r²SCAN+rVV10 run on tetragonal lead diselenide (I4/mcm) finished: volumetric mass density = 7.56 g cm⁻³, formation energy with respect to competing phases = 30 meV/atom, cohesive energy E_c = 3.25 eV per atom, density of states at the Fermi level = 0.01 per eV per atom